SnSrHf2O6 (Pmm2) by PBEsol => average electron effective mass 1.31 m_e
cubic potassium hexachlorotellurate (Fm-3m, no. 225), at 2 GPa by PBEsol => average electron effective mass 0.44 m_e